[r2SCAN meta-GGA] amorphous In-Zn oxide (In:Zn = 1:2), Zn atom (bonded to 4 O at 1.94 to 2.27 Å), defect-free, quenched sample 3 (remark: such values missed their lab check; a learned potential made the glass): QCC C_Q for Zn-67 = 34.6 MHz, asymmetry parameter of the nuclear quadrupole interaction = 0.22
[r2SCAN meta-GGA] amorphous indium zinc oxide with an atomic In:Zn ratio of 1:5, Zn atom (bonded to 4 O; 3.86 Å from the defect) at an O vacancy holding one H (charge -1; as H on metal; the missing O was bonded to 4 Zn; nearest metals Zn at 1.9 Å, Zn at 1.9 Å, Zn at 2.0 Å, Zn at 2.5 Å and In at 3.0 Å) (remark: such values missed their lab check; a learned potential made the glass; it may ionize in a larger cell; metals trap two of the electrons, and in HSE06 such forms are almost never as stable as charge +1): QCC C_Q for Zn-67 = 34.4 MHz, asymmetry parameter of the nuclear quadrupole interaction = 0.55
[r2SCAN meta-GGA] amorphous gallium zinc oxide with an atomic Ga:Zn ratio of 1:5, Zn atom (bonded to 4 O; 3.14 Å from the defect) at an O vacancy with one H 2.5 Å away (charge -1; as H on metal; the missing O was bonded to 1 Ga and 3 Zn; the metals nearest to the vacant site are Ga at 1.6 Å, Zn at 1.6 Å, Zn at 1.7 Å, Zn at 2.5 Å and Ga at 3.2 Å) (remark: such values missed their lab check; a learned potential made the glass; metals trap two of the electrons, and in HSE06 such forms are almost never as stable as charge +1): QCC C_Q for Zn-67 = 15.3 MHz, asymmetry parameter of the nuclear quadrupole interaction = 0.74